Computed values

formula & symmetry & case & measured & theory & remark & result \\
\hline
atomic F adsorbed on α-cristobalite SiO2(101) with 4.9 OCH3 per nm² & - & coverage 0.61 per nm², reacted: HF (with H from the surface, unbound) & - & r2SCAN+rVV10 & not checked against measurements; other products may be lower & reactive adsorption energy from the gas (negative if exothermic) -2.22 eV \\
bare MgO(100) & - & surface O atom (bonded to H and 5 Mg; donating an H bond to S; 0.1 Å above the adsorbate-free surface's top heavy atom) beside reacted H2S (split into SH (on Mg) and H (on O)), coverage 0.71 per nm² & - & r2SCAN+rVV10 & other products may be lower & bond length O-H 1.03 Å; shortest bond length O-Mg 2.09 Å; longest bond length O-Mg 2.35 Å; hydrogen-bond length from H to its acceptor (donated to S) 1.97 Å \\
gaseous bis(acetylacetonato)nickel (Ni(acac)2) & - & C atom (bonded to O and 2 C; one of 4 alike), isolated molecule & - & PBEsol ΔSCF on r2SCAN+rVV10 geometries & its lab check passed, but lacked some of these elements & core-level C 1s binding energy (from the vacuum level, calibrated to one measured line) 291.84 eV; core-level C 1s binding-energy shift (relative to C bonded to 4 H in gaseous CH4) 1.00 eV \\
isolated neutral C–N diatomic system & - & lowest electronic state found, relative to the separate atoms & - & scalar-relativistic Hartree-Fock & not checked against measurements & interaction energy (0.05 Å apart) 8784.9 eV; interaction energy (0.07 Å apart) 5639.8 eV; interaction energy (0.1 Å apart) 3406.2 eV; interaction energy (0.125 Å apart) 2416.1 eV; interaction energy (0.15 Å apart) 1783.0 eV; interaction energy (0.2 Å apart) 1047.8 eV \\
decomposition of surface-bound CH$_3$C(O)CHC(CH$_2$)O to surface-bound CH$_2$C(O)CHC(CH$_2$)O and hydrogen adatom on Pt(111) & - & - & - & RPBE//rev-vdW-DF2 & - & activation barrier from the adsorbed reactant 1.20 eV \\
gas-phase reaction Ta(CF3)Cl4 → Ta(CF3)Cl3 + Cl & - & - & - & a collision-limit estimate on CCSD(T)//PBE0-D3(BJ) & not checked against measurements & log10 of an upper bound on the high-pressure rate constant in s⁻¹ (200 °C) -22.2; log10 of an upper bound on the high-pressure rate constant in s⁻¹ (300 °C) -15.3; log10 of an upper bound on the high-pressure rate constant in s⁻¹ (400 °C) -10.5 \\
amorphous mixed oxide of indium, gallium and zinc in the atomic proportions 2:1:2 & - & O atom (bonded to 2 In and 1 Zn at 1.89 to 2.12 Å), defect-free, quenched sample 1 & - & DFT (r2SCAN) & such values missed their lab check; a learned potential made the glass & quadrupole coupling C_Q of ¹⁷O 5.67 MHz; field-gradient asymmetry η 0.79 \\
HfAu & P4/nmm & - & - & r2SCAN + Boltzmann transport with electron-phonon scattering & this method missed its lab check on Hall coefficients for a constant mean free path & ordinary weak-field Hall coefficient at 295 K (negative if electron-like) (field along a) 0.078 ×10⁻¹⁰ m³/C; ordinary weak-field Hall coefficient at 295 K (negative if electron-like) (field along c) 1.54 ×10⁻¹⁰ m³/C; ordinary weak-field Hall coefficient at 295 K (negative if electron-like) (averaged over directions) 0.564 ×10⁻¹⁰ m³/C; phonon-limited Hall mobility at 295 K (from the means over directions) 3.6 cm²/(V s) \\
gaseous SbEt2 & - & name: diethylantimony & - & CCSD(T)//ωB97X-D3(BJ) & not checked against measurements & vertical ionization energy 7.39 eV; adiabatic ionization energy 7.29 eV; vertical electron affinity 0.93 eV; adiabatic electron affinity 1.04 eV; anion vertical detachment energy 1.02 eV \\
isolated neutral K–Mn diatomic system & - & lowest electronic state found, spin-unrestricted & - & scalar-relativistic r2SCAN & - & expectation value of S² (1.1 Å apart) 2.00; expectation value of S² (1.2 Å apart) 1.00; expectation value of S² (1.3 Å apart) 1.00; expectation value of S² (1.4 Å apart) 1.00; expectation value of S² (1.5 Å apart) 2.16; expectation value of S² (1.6 Å apart) 6.05 \\
Mg segregant at the coincidence interface between Mo(110) and β-Si$_3$N$_4$(0001) & - & one solute atom per 1.05 nm², matched at 15:2 surface cells, rotated by 19.5°, Si3N4 strained by 3.6% and 1.5% & - & DFT (PBEsol) & the same calculation in r2SCAN missed its lab check; an idealized interface, with no sites tried inside the Si3N4; the fracture surfaces are metastable; includes a transfer of charge that parted faces wouldn't have & Rice-Wang change in the work of separation per solute atom (negative if embrittling) (solute on the Si3N4 fracture surface) -1.56 eV \\
polar orthorhombic (Pca21) HfO2 with La on 6.25% of the cation sites and compensating vacancies on 1.56% of the O sites, with the dopants filling adjacent cation planes in turn, normal to the polar phase's c axis & - & stress-free, Hf30La2O63 cell, lowest unconstrained path found for polarization reversal in 32 formula units & - & r2SCAN+rVV10 & - & volume per cation site (at the transition state) 34.03 Å³; calculated band gap (at the transition state) 3.83 eV \\
zinc monoxide (ZnO) & - & O-site As, charge -1, no free-carrier scattering, 1e20 defects/cm³, averaged over directions & - & HSE06 (partly with r2SCAN force constants) + T-matrix and Boltzmann transport & the same calculation in r2SCAN missed its lab check on dopants that give free carriers; the defect's scattering is probably a little low & lattice thermal conductivity at 300 K (free paths limited by boundaries to 20 nm) 8.73 W/(m K); lattice thermal conductivity at 300 K (free paths limited by boundaries to 100 nm) 14.9 W/(m K); lattice thermal conductivity at 300 K (free paths limited by boundaries to 1000 nm) 21.9 W/(m K) \\
GaN & F-43m & inclusion of four hexagonally stacked layers on (111), both faces together & - & PBEsol on r2SCAN geometries & - & step in an electron's potential energy across the fault (going towards the cation face) 0.331 eV \\
bare Ru(0001) & - & reaction [C6H15O3Si]* + Ru(PhEt)(Et-chd) → [C6H15O3Si]Ru(PhEt)* + Et-chd (Ru(PhEt)(Et-chd) = (1-ethyl-1,4-cyclohexadiene)(ethylbenzene)ruthenium) at a full inhibitor layer of trimethoxy(propyl)silane (bound by Si(nPr)(OMe)3 → SiC6H15O3* + ½ H2; 1.9 per nm²), 1.57 nm² cell, gas at 10 Pa & - & transition-state theory on r2SCAN+rVV10 & not checked against measurements; a spectator ligand has slipped on or left its metal; from a constrained structure, not a true saddle; the products lie above the transition state; with estimated vibrations & log10 of the net rate per site in s⁻¹, ignoring competing reactions (150 °C) -24.1; log10 of the net rate per site in s⁻¹, ignoring competing reactions (250 °C) -19.5; log10 of the net rate per site in s⁻¹, ignoring competing reactions (350 °C) -16.3 \\
InGaZnO$_4$ (amorphous, low density, 5.53 g/cm³) & - & O atom (bonded to 2 In and 3 Zn; 3.65 Å from the defect) at interstitial H (charge -1; as H on metal; nearest metals In at 1.8 Å, In at 2.0 Å, In at 3.3 Å, Zn at 3.4 Å and Ga at 3.4 Å) & - & LAK on r2SCAN geometries & such values missed their lab check; a learned potential made the glass; usually not the lowest form at this charge & quadrupole coupling C_Q of ¹⁷O -1.57 MHz \\
gas-phase reaction WCl5(OH) → WCl4(OH) + Cl & - & - & - & ωB97M-V//PBE0-D3(BJ) & - & bond dissociation enthalpy at 298 K 185.0 kJ/mol; Gibbs energy of reaction at 298 K and 1 bar 142 kJ/mol; Gibbs energy of reaction at 500 K and 1 bar 114 kJ/mol; Gibbs energy of reaction at 700 K and 1 bar 85 kJ/mol \\
the aqueous cleavage of the Si-O bond of Si(OH)3-OGe(OH)3 (a cluster model of SiGe's oxide) by HF & - & 3 further explicit waters, etchant at 1 mol/L, associative path & - & r2SCAN-D4/SMD//B3LYP-D4 & this method missed its lab check & Gibbs energy barrier at 25 °C (largest rise from the reactants or any minimum reached first) 41.4 kJ/mol; log10 of the Eyring rate per bond in s⁻¹ (25 °C, 1 mol/L of etchant) 5.5 \\
C & Fd-3m & interstitial Li, charge -1 & - & DFT (r2SCAN) & - & on-site force constant of Li (softest direction) 18.5 eV/Å²; on-site force constant of Li (intermediate direction) 20.5 eV/Å²; on-site force constant of Li (stiffest direction) 37.2 eV/Å² \\
isolated neutral Na–Te diatomic system & - & lowest electronic state found, classical scattering by the repulsive part of the potential, by centre-of-mass energy & - & scalar-relativistic Hartree-Fock & not checked against measurements & momentum-transfer cross section (at 100 eV) 3.69 Å²; momentum-transfer cross section (at 300 eV) 2.23 Å²; momentum-transfer cross section (at 1000 eV) 1.10 Å² \\
reaction Ni(acac)2(g) + 2 SiH2I2(g) → NiSi2(s) + 3 C2H2(g) + 4 CO(g) + 4 H2(g) + 4 HI(g) & - & acac: acetylacetonate & - & RPBE//rev-vdW-DF2 & this method missed its lab check, putting depositions too far uphill & electronic reaction energy 13.12 eV; reaction free energy with each gas at 1 bar (200 °C) 3.42 eV; reaction free energy with each gas at 1 bar (300 °C) 1.72 eV; reaction free energy with each gas at 1 bar (400 °C) 0.02 eV \\
Ca/Ta co-doped zinc-blende AlN (25% Ca and 12.5% Ta, as fractions of cation sites) & - & stress-free, one quasi-random Al30Ca12Ta6N48 cell & - & HSE06 on r2SCAN+rVV10 geometries & not checked against measurements & highest filled level relative to the wurtzite phase's (aligned at the anions) -0.10 eV; lowest empty level relative to the wurtzite phase's (aligned at the anions) -0.36 eV \\
scandium trialuminide (Al$_3$Sc) & Pm$\bar{3}$m, no. 221 & free-standing (100) nanofilm (thickness 0.61 nm), 3 atomic layers, both faces Al-terminated, with 6 F atoms/nm² adsorbed in an ordered layer on the top face, 300 K, current along [010] & - & PBEsol on rescaled r2SCAN geometries & not checked against measurements & ballistic conductance per width (Fermi level shifted by -0.2 eV) 4.69 G₀/nm; ballistic conductance per width (Fermi level shifted by -0.1 eV) 4.92 G₀/nm; ballistic conductance per width (Fermi level shifted by +0.1 eV) 5.82 G₀/nm; ballistic conductance per width (Fermi level shifted by +0.2 eV) 5.22 G₀/nm \\
complexation reaction [Hf(C$_2$O$_4$)(OH)$_2$(H$_2$O)$_3$] + C$_2$H$_2$O$_4$ ⇌ [Hf(C$_2$O$_4$)$_2$(H$_2$O)$_4$] + H$_2$O in aqueous medium & - & ligand, in any protonation state: oxalate & - & ωB97M-V/SMD//B3LYP-D4 with 12 explicit outer waters & not checked against measurements, and ωB97M-V/SMD's mean absolute error on binding constants is 1.8 log units & log10 of the equilibrium constant at 25 °C 12.7; standard Gibbs energy of reaction at 25 °C -72.5 kJ/mol \\
H substituting for Te in free-standing monolayer 2H-MoTe$_2$ & - & - & - & rev-vdW-DF2 & its spin or shape changed in this method; a lower bound, as the guest's own compounds aren't counted; not checked against measurements & formation energy when neutral (Mo-rich, with H from H2 gas) 1.69 eV; formation energy when neutral (Te-rich, with H from H2 gas) 1.96 eV \\
Si(100)(2×1) with 0.5 ML NH$_2$ and 0.5 ML H paired on each dimer, with NH$_2$ confined to one side of the row & - & Hf atom (in Cl3Hf; bonded to 3 Cl, and to 2 N of the surface) of the adsorbed product of the step N-H* + HfCl4 → N-HfCl3* + HCl, coverage 0.85 per nm² & - & r2SCAN ΔSCF on r2SCAN+rVV10 geometries & its lab check passed, but had no case like this; its calibration, in a metal, may not carry over; the product may have lower forms; less sure, as electrons probably drifted into a level that the hole pulls down; less sure for a transition metal in a compound & core-level Hf 4f7/2 binding energy (from the vacuum level of the adsorbate-free surface, calibrated to one measured line) 20.77 eV \\
SO$_2$ adsorbed at the bare (100) facet of TiN & - & coverage 0.86 per nm², intact & - & r2SCAN+rVV10 & - & deformation energy of the surface 1.35 eV; deformation energy of the adsorbate 1.25 eV; interaction energy of the deformed adsorbate and surface -5.59 eV; nonlocal dispersion term of the adsorption energy -0.27 eV; zero-point energy change on adsorption 0.03 eV; highest harmonic wavenumber of the adsorbate 767 cm-1 \\
gaseous SbF4 & - & name: antimony tetrafluoride & - & B2GP-PLYP-D3(BJ)//ωB97X-D3(BJ) & not checked against measurements & vertical ionization energy 11.34 eV; adiabatic ionization energy 9.85 eV; vertical electron affinity 3.66 eV; adiabatic electron affinity 4.66 eV; anion vertical detachment energy 5.40 eV \\
gamma-MoC & P-6m2 & - & formation enthalpy = -8.4 kJ/mol (simple hexagonal, 298 K) & RPBE//rev-vdW-DF2 & not checked against measurements & formation energy -0.10 eV/atom \\
zinc-blende InP & F-43m & S on P's site, charge +1 & - & hybrid DFT (HSE06) & - & on-site force constant of S (in any direction) 6.7 eV/Å² \\
lone Cu adatom on the Zn-alloyed Mo(110) surface, with Zn in 25% of top-layer sites & - & - & - & r2SCAN+rVV10 & the added element's arrangement is assumed & distance to the nearest Zn atom (at its lowest site) 2.36 Å; height above the clean surface's outermost atom (at its lowest site) 1.54 Å; Bader charge (at its lowest site) -0.27 e; magnitude of its Hirshfeld spin moment (at its lowest site) 0.00 μB \\
the gas-phase ion-pair formation e⁻ + Ni(C2Me2)(CO)2 → Ni(CO)2⁻ + MeC≡CMe⁺ + e⁻ & - & C2Me2: 2-butyne & - & B2GP-PLYP-D3(BJ)//ωB97X-D3(BJ) & not checked against measurements; the double hybrid and the other functionals disagree; spin-contaminated & thermochemical threshold energy at 0 K 12.35 eV \\